Computed values

gaseous OCH3⁻ (anion of: methoxy radical) was studied in ωB97M-V//ωB97X-D3(BJ), where its ground-state 2S + 1 value equals 1.

gaseous YCl (name: yttrium monochloride) was studied in ωB97M-V//ωB97X-D3(BJ), where its ground-state 2S + 1 value equals 1.